Computed values

crystal & case & method & remark & result \\
\hline
B substituting for Si at the Σ5 (210)[001] symmetric tilt grain boundary in fluorite NiSi2 & Si substitutional site, 1.9 Å off the boundary plane, 1 solute/1.30 nm² & r²SCAN & not checked against measurements & segregation energy from a substitutional site in bulk NiSi2 (negative if bound) -0.42 eV \\
Si substituting for Ni at the metastable form of the coincidence interface of Si-terminated NiSi2(111) with N-terminated TiN(111) & substituting on the most open Ni site, one antisite atom per 0.88 nm², matched at 7:12 surface cells, rotated by 10.9°, TiN strained by -2.8% and -2.8% & r²SCAN & not checked against measurements; an idealized interface, with no sites tried inside the TiN; the clean interface may be only metastable & segregation energy from a substitutional site in bulk NiSi2 (negative if bound) -1.48 eV \\
Ni substituting for Si at the metastable form of the coincidence interface of Si-terminated NiSi2(111) with O-terminated α-quartz SiO2(0001) & single antisite per 0.88 nm², domain-matched 7:4 in surface cells, rotated 19.1°, residual strain of 2.4% and 2.4% in the SiO2 & r²SCAN & not checked against measurements; an idealized interface, with no sites tried inside the SiO2; the partner has distorted; the clean interface may be only metastable & segregation energy from a substitutional site in bulk NiSi2 (negative if bound) (most stable site) 1.07 eV \\
Si substituting for Ni at the coincidence interface of Si-terminated NiSi2(111) with Si-terminated 3C-SiC(111) & substituting for Ni 1.6 Å from the interface plane, one antisite atom per 1.13 nm², matched at 9:13 surface cells, rotated by 13.9°, SiC strained by 2.9% and 2.9% & r²SCAN & not checked against measurements; an idealized interface, with no sites tried inside the SiC & segregation energy from a substitutional site in bulk NiSi2 (negative if bound) -0.27 eV \\